Simulation summary

- Al(C2H5)2Cl adsorbed on Al/Cu-terminated η2-CuAl(001) (axes b < c < a): optB88-vdW//rev-vdW-DF2 (remark: the same calculation in rev-vdW-DF2 missed its lab check on binding energies) ΔG of adsorption at 200 °C and a pressure of 10 Pa, harmonic adsorbate model -0.47 eV, ΔG of adsorption at 300 °C and a pressure of 10 Pa, harmonic adsorbate model -0.19 eV, ΔG of adsorption at 400 °C and a pressure of 10 Pa, harmonic adsorbate model 0.08 eV
- amorphous Ga-Zn oxide (Ga:Zn = 1:1), O atom (neighbours Ga at 1.85 Å (which has 4 O), Zn at 1.87 Å (3 O), Zn at 1.95 Å (4 O); 3.61 Å from the defect) at an O vacancy holding one H (charge 0; as H on metal; the missing O was bonded to 2 Ga and 2 Zn; nearest metals Ga at 1.7 Å, Ga at 1.9 Å, Zn at 2.2 Å, Zn at 2.4 Å and Zn at 3.5 Å): LAK on r2SCAN geometries (remark: a learned potential made the glass; this form is never the stable one in HSE06) site-projected s spin magnetisation (PAW sphere) 0.007 electrons, p contribution to the atom's net spin in its projector augmented-wave (PAW) sphere 0.058 electrons
- (2×1)-reconstructed Ge(100) surface with each dimer atom capped by one H, C atom (in C2H5; bonded to 3 H and C) of the adsorbed product of the step Ge-H* + ZnEt2 → Ge-Et* + ZnHEt, coverage 0.78 per nm²: r2SCAN ΔSCF on r2SCAN+rVV10 geometries (remark: the product may have lower forms) EB(C 1s) (adsorbate-free surface E_vac = 0, calibrated to one experimental line) 289.32 eV
- Sc-substituted Pbca Hf0.5Zr0.5O2 (antipolar orthorhombic), Sc/(all cations) = 12.5%, compensating O vacancy site fraction = 3.12%, clamped to the polar phase's (001) plane at +2% biaxial strain, in its own lowest orientation, one quasi-random Hf14Zr14Sc4O62 cell: HSE06 on r2SCAN+rVV10 geometries (remark: not checked against measurements) ΔE_HOMO relative to the polar Pca2_1 film, aligned at the anions -0.08 eV, ΔEC relative to the polar Pca21 film (aligned at the anions) -0.02 eV
- α-cristobalite SiO2(101) surface with 4.9 single silanol groups per nm², band of the antisymmetric C-H stretch of CH2 bonded to C and O (one mode per cell) at the reacting site after the step O-H* + SiMe3(OEt) → O-SiMe2(OEt)* + CH4, 1.6 nm² cell: r2SCAN+rVV10 (remark: the product may have lower forms) mean length of the bonds involved in the stretch 1.097 Å, Cartesian IFC between the bonded atoms in the bond direction 28.8 eV/Å²
- a Si vacancy near the interface of SiO2 on 4H-SiC(1-100), 1.1 Å into the 4H-SiC from interface 2, at a site bonded to 3 C + 1 O: HISS (remark: one site in one model; a metastable level in HSE06; includes a wider rearrangement of the stack; its rebonding leaves an atom further out short of a bond; a broken-symmetry spin state; the same calculation in HSE06 missed its lab check) trap energy ET − EV for the -1/-2 transition, with EV of 4H-SiC 2.70 eV
- cubic rocksalt (B1) GaN with lithium and zirconium substituting 8.33% and 16.7% of the cations, respectively, stress-free, one quasi-random Ga36Zr8Li4N48 cell: r2SCAN+rVV10 (remark: not checked against measurements) a 4.307 Å
- Co atom inserted into amorphous ZrO2, charge +1, mean over cells: DD-PBE0 on r2SCAN geometries (remark: not checked against measurements; a learned potential made the glass) migration energy barrier to a distance of 10 Å, referenced to the lowest site 2.08 eV
- α-Al2O3 (R-3c), Hf on Al's site next to Zr on Al's site, charge -1, spin 1/2, about C1 symmetry, nucleus: O with 2 Al at 1.74 to 1.82 Å, 1 Hf at 2.09 Å and 1 Zr at 2.11 Å, 2.11 Å from the atom with the most spin: HSE06 ¹⁷O principal hyperfine coupling constant (smallest in magnitude) 5.25 MHz, ¹⁷O principal hyperfine coupling constant (middle by magnitude) 5.55 MHz, ¹⁷O principal hyperfine coupling constant (largest in magnitude) -5.78 MHz, core-polarization contribution to the ¹⁷O isotropic hyperfine coupling constant 2.65 MHz
- pyridine adsorbed on bare Re(0001), coverage 0.95 per nm², intact: r2SCAN+rVV10 surface deformation energy 0.14 eV, adsorbate distortion energy 1.28 eV, interaction energy of the deformed adsorbate and surface -4.06 eV, nonlocal vdW term of the adsorption energy -0.74 eV
- CTa (Fm-3m), vacancy-assisted rhodium migration, on Ta's site, paired with a vacancy of Ta: PBEsol on r2SCAN geometries (remark: not checked against measurements; activation energies built on it missed their lab check) migration barrier in all three dimensions 4.86 eV, E_saddle,max (solute hops) − E_min (solute–vacancy pair) 2.32 eV
- a bilayer of boron phosphide on WSSe (S-W-Se from the bottom) with its upper layer shifted 7/12 of the cell's long diagonal from AbA Ac stacking, sites lettered from the bottom, anions in capitals, strained to a common lattice, AbA Ba is at 1/3: r2SCAN+rVV10 (remark: not checked against measurements) energy relative to AbA Ba stacking -13.68 meV per unit cell, interlayer distance between facing atomic planes 3.545 Å, electrostatic potential of the top vacuum region relative to the bottom one 830.7 mV